compound & space group & case & theory & remark & work function [eV] \\
\hline
Pt2Sn3 (10-11) & R-3c & 11.1 Å thick layer & SG4 & - & 4.3 \\
YPt2Ge (10-10) & P6_3/mmc & 15.0 Å thick layer & r²SCAN+SOC & - & 3.7 \\
Zr3O & - & (11-20) film, about 11 Å thick, with Ti for the outermost Zr & DFT-r2SCAN & doubtful & 3.3 \\
PdNi & C2/m & (001) surface, 17.3 Å film & WC & - & 4.9 \\
fluorite-type PtAl2 (311) & Fm-3m & 10.7 Å thick layer & DFT-HSE06 & - & 4.3 \\
TaRh3 (0001) & P6_3/mmc & 19.9 Å thick layer & DFT-HSE06 & - & 4.8 \\
FeCoSi (010) & Pnma & 7.4 Å thick layer & vdW-DF2 & - & 5.1 \\
La6GaSn2 & - & film, in (10-10) orientation,, thickness t ≈ 7 Å (ordered-cell indices), Sc substitution at the outermost La sites & HSEsol & - & 3.3 \\